DFT results

The point defect Pd<sub>Sn</sub> in tetragonal rutile SnO<sub>2</sub> (charge -1, spin 1/2, about C2h symmetry, nucleus: Sn with 6 O at 2.05 to 2.09 Å, 3.68 Å from the atom with the most spin, mean of 2 alike) was studied in HSE06 hybrid DFT (remark: rough, as it's sensitive to the k-mesh; the isotropic part lacks core polarization), where its isotropic ¹¹⁹Sn hyperfine coupling a equals -14.5 MHz and its axial ¹¹⁹Sn hyperfine coupling b (A∥ = a + 2b) equals -1.06 MHz.